DFT results

With DFT (PBE), we obtain for the (100) tetragonal HfTe8W surface (P422) (6.6 Å film) a calculated energy band gap of 0.0 eV.